DFT results

La4PAsSb2 (space group P2/m), +1% uniaxial strain along [001], other dimensions held / PBEsol (remark: without LO-TO splitting) / top optical phonon: 205 cm⁻¹